Simulation summary

Crystal; System; Method; Remark; Result
amorphous MoO3 with 4.1 OH per nm² (a model of molybdenum's native oxide); "reaction [C2H3O2]* + MoO2Cl2 → Cl* + [C2H3O2]MoO2Cl* at a full inhibitor layer of acetic acid (bound by AcOH + OH* → C2H3O2* + H2O; 4.1 per nm²), 1.46 nm² cell, gas at 10 Pa"; transition-state theory on HSE06-D3(BJ)//r2SCAN+rVV10; "not checked against measurements; a structure isn't fully relaxed; from a constrained structure, not a true saddle; one patch of a glass that a learned potential made; the reference layer relaxed to a lower form; with estimated vibrations"; "Arrhenius activation energy of the reaction from the adsorbed state at 400 °C 1.06 eV; log10 of the rate constant from the adsorbed state in s⁻¹ at 400 °C 5.3; log kb (base 10, backward reaction, s⁻¹) at 400 °C 4.9; lg(rf / s⁻¹) per site, reverse reaction excluded, T = 400 °C -3.2"
amorphous Si3N4 with 4.3 NH2 and 4.3 NH per nm²; "tricarbonyl(trimethylenemethane)ruthenium adsorbed on a full inhibitor layer of octylphosphonic acid (bound by OctPO3H2 + NH2* → PC8H18O3* + NH3; 4.3 per nm²), less one molecule per cell,, 1.16 nm² cell, gas at 10 Pa"; transition-state theory on optB88-vdW//r2SCAN+rVV10; "not checked against measurements; energies may be too low, as the slab itself rearranged; one patch of a glass that a learned potential made; the reference layer relaxed to a lower form; the slab has a lower form; with estimated vibrations"; log10 of the equilibrium fractional coverage by the intact molecule at 250 °C, ignoring reactions -5.4
clean Ru(0001); "reaction [C4H9S]* + Ru(acac)2(CO)2 → [C4H9S]Ru(acac)2(CO)* + CO (Ru(acac)2(CO)2 = bis(acetylacetonato)dicarbonylruthenium) at a full inhibitor layer of butanethiol (bound by BuSH → C4H9S* + ½ H2; 5.7 per nm²), less one molecule per cell,, surface cell area 1.57 nm², p = 10 Pa"; transition-state theory on r2SCAN+rVV10; "not checked against measurements; from a constrained structure, not a true saddle; with estimated vibrations"; "log₁₀ of the Arrhenius prefactor for the surface reaction starting from the adsorbed state, in s⁻¹, at 250 °C 11.4; log10 of the rate constant from the adsorbed state in s⁻¹ at 250 °C -32.9"
clean W(110); "reaction Ta(NMe2)5 → Ta(NMe2)4* + NMe2* (Ta(NMe2)5 = pentakis(dimethylamido)tantalum) at a full inhibitor layer of butanethiol (bound by BuSH → C4H9S* + ½ H2; 6.1 per nm²), less one molecule per cell,, 1.48 nm² periodic slab model"; optB88-vdW//r2SCAN+rVV10; "not checked against measurements; from a constrained structure, not a true saddle; the inhibitors move aside, over an unknown barrier; the reference layer relaxed to a lower form"; "transition-state energy relative to the separated reactants 7.26 eV; activation barrier from the adsorbed state 8.16 eV; transition-state energy difference between the inhibited and uninhibited surfaces (inhibited − uninhibited, each at its best site) 9.21 eV"
bare TaN(100) (cubic, distorted); reaction HfCp2Cl2 → Hf(C5H5)2Cl* + Cl* (HfCp2Cl2 = dichlorobis(cyclopentadienyl)hafnium), 1.54 nm² periodic slab model; r2SCAN+rVV10; "not checked against measurements; a structure isn't fully relaxed; the ideal slab's distortion is peculiar to this cell"; adsorbed-product state energy with respect to the isolated reactants -2.93 eV
a-HfO2 with a surface OH coverage of 6.7 per nm²; (dimethylamino)dimethyl(octyl)silane adsorbed, 2.39 nm² periodic slab model; transition-state theory on optB88-vdW//r2SCAN+rVV10; "not checked against measurements; includes a rearrangement of the surface; one patch of a glass that a learned potential made"; "Arrhenius activation energy Ea,des for desorption of the intact molecule, T = 250 °C 1.99 eV; 150 °C rate constant for desorption as the intact molecule, as log10(k/s⁻¹) -3.4; 250 °C rate constant for desorption as the intact molecule, as log10(k/s⁻¹) 1.1; 350 °C rate constant for desorption as the intact molecule, as log10(k/s⁻¹) 4.2; 450 °C rate constant for desorption as the intact molecule, as log10(k/s⁻¹) 6.4"
bare W-terminated (0001) surface of WC; reaction Hf(NEtMe)4 → Hf(NEtMe)3* + NEtMe* (Hf(NEtMe)4 = tetrakis(ethylmethylamido)hafnium), surface cell area 0.88 nm², p = 10 Pa; transition-state theory on rev-vdW-DF2//r2SCAN+rVV10; "this method missed its lab check on sticking probabilities; a lower, reacted state exists; crowded by its periodic images; the product can fall back, so it assumes a further step that takes 1 s; with estimated vibrations"; "log10 of net reaction events per site per second at 150 °C, disregarding competing reactions -8.6; log10 of net reaction events per site per second at 250 °C, disregarding competing reactions -7.2; log10 of net reaction events per site per second at 350 °C, disregarding competing reactions -6.2; log10 of net reaction events per site per second at 450 °C, disregarding competing reactions -5.5"
bare TiN(100) surface; "reaction [C2H5S]* + MoCl5 → Cl* + [C2H5S]MoCl4* at a full inhibitor layer of diethyl disulfide (bound by Et2S2 → 2 C2H5S*; 2.8 per nm²), surface cell area 1.78 nm², p = 10 Pa"; transition-state theory on rev-vdW-DF2//r2SCAN+rVV10; "not checked against measurements; from a constrained structure, not a true saddle; its electronic state is in doubt; the adsorbed precursor is ionized, so this holds only at about one per cell; the top may be a constrained point on the way into the layer; with estimated vibrations"; log10 of the rate constant from the adsorbed state in s⁻¹ at 400 °C 6.1
disordered RuO2 layer on Ru(0001), with 3.8 OH per nm² (a model of ruthenium's native oxide); reaction O-H* + HfCp(OMe)3 → O-Hf(OMe)3* + CpH (HfCp(OMe)3 = (cyclopentadienyl)trimethoxohafnium), 1.57 nm² cell; optB88-vdW//r2SCAN+rVV10; "r2SCAN+rVV10 missed its lab check on barriers; includes a change of the surface's moments; includes a rearrangement of the surface; its electronic state is in doubt; one patch of a glass that a learned potential made"; activation barrier from the adsorbed state 1.34 eV
amorphous TiO2 with 4.1 OH per nm², carrying the product of O-H* + Ru(C6H6)(chd) → O-Ru(C6H6)(chd·H)*; reaction Ru(C6H6)(chd·H)* + H2 → RuH(C6H6)(chd·H)* + H* (with that H on an atom that held the fragment), 1.46 nm² cell, gas at 10 Pa; transition-state theory on rev-vdW-DF2//r2SCAN+rVV10; "not checked against measurements; a by-product's leaving isn't counted; a lower path may exist; a product has no bond to the surface, and might desorb; one patch of a glass that a learned potential made; other bonds change too; the product can fall back, so it assumes a further step that takes 1 s; with estimated vibrations"; "log10 of net reaction events per site per second at 150 °C, disregarding competing reactions -9.6; log10 of net reaction events per site per second at 250 °C, disregarding competing reactions -9.5; log10 of net reaction events per site per second at 350 °C, disregarding competing reactions -9.4; log10 of net reaction events per site per second at 450 °C, disregarding competing reactions -9.4"
amorphous Si2N2O functionalized with NH2 at 1.7/nm², OH at 3.4/nm² and NH at 3.4/nm²; methoxo(methyl)bis(methylcyclopentadienyl)hafnium adsorbed, surface cell area 1.18 nm², p = 10 Pa; transition-state theory on HSE06-D3(BJ)//r2SCAN+rVV10; "not checked against measurements; one patch of a glass that a learned potential made; the slab has a lower form"; log10 of the equilibrium fractional coverage by the intact molecule at 250 °C, ignoring reactions -3.5
dried a-SiO2 substrate with strained Si exposed at the surface and free OH at 1.4 groups/nm²; "reaction Ru(EtCp)2 → RuC14H17* + H* (Ru(EtCp)2 = bis(ethylcyclopentadienyl)ruthenium) at a full inhibitor layer of (dimethylamino)trimethylsilane (bound by SiMe3(NMe2) → SiC3H9* + C2H6N*; 0.7 per nm²), surface cell area 1.45 nm², p = 10 Pa"; transition-state theory on ωB97M-V//r2SCAN+rVV10; "not checked against measurements; an unconfirmed saddle; one patch of a glass that a learned potential made; the slab has a lower form; with estimated vibrations"; "Arrhenius activation energy of the reaction from the adsorbed state at 250 °C 2.22 eV; log10 of the rate constant from the adsorbed state in s⁻¹ at 250 °C -10.4; log kb (base 10, backward reaction, s⁻¹) at 250 °C -0.3; lg(rf / s⁻¹) per site, reverse reaction excluded, T = 250 °C -14.6"